Computed values

LDA gives CsZn2Al2 in I4/mmm (remark: without LO-TO splitting) a top zone-centre optical mode of 238 cm-1.

MACE-MPA-0 (machine-learned potential) gives O6 Sn1 Sr2 Ti1 in I4/m (uniaxial strain ∥ [100]: -1.6%) (remark: without LO-TO splitting) a top zone-centre optical mode of 750 cm-1.

PBEsol predicts that ordered Sc0.8In0.2N in Immm has an a-axis lattice constant of 3.198 Å, a b of 4.511 Å, a c of 15.91 Å, a crystal density of 5.276 g cm⁻³, a mean NN distance of 2.223 Å and a min. N–1NN distance of 2.197 Å.

PBE gives K4Li2AsP in Amm2 (+3% biaxial strain in the (001) plane) a volume of 31.0 Å^3/atom.